Hf2VSi2 (P4/mbm)
functional: SCAN+rVV10
remark: doubtful: it includes the strain energy of another functional's geometry
E$_f$: -0.74 eV/atom

tetragonal intermetallic Ru$_2$NiAl$_3$ (P4/mmm)
functional: DFT-LDA
E$_f$: -0.67 eV/atom

AlGa2N2P (Imm2)
functional: MS-PBEl
E$_f$: -0.44 eV/atom

tetragonal intermetallic Ca$_2$ScIn$_9$ (I4/mmm)
functional: optB88-vdW
remark: doubtful: it includes the strain energy of another functional's geometry
E$_f$: -0.31 eV/atom

tetragonal tantalum phosphide (Ta$_4$P$_5$) (I4/m)
functional: vdW-DF-cx
remark: doubtful: it includes the strain energy of another functional's geometry
E$_f$: -0.57 eV/atom

Au7Li (I4/mmm)
functional: GGA-PBEsol
E$_f$: -0.18 eV/atom

trigonal BaNbP$_2$O$_8$ (P$\bar{3}$m1)
functional: r²SCAN
E$_f$: -2.82 eV/atom

Ca2Mo2NO5 (P4/mmm)
functional: r²SCAN
E$_f$: -2.31 eV/atom